Simulation summary

Task: estimate the PBEsol result for cubic Mo3Ni (Pm-3m, no. 221).
Answer: C44 147.8 GPa, Poisson's ratio from the Hill-averaged bulk and shear moduli 0.348, polycrystalline longitudinal elastic wave velocity vl 6.110 km/s, transverse sound velocity vt of the polycrystalline aggregate 2.950 km/s and θD from the mean sound velocity 409.2 K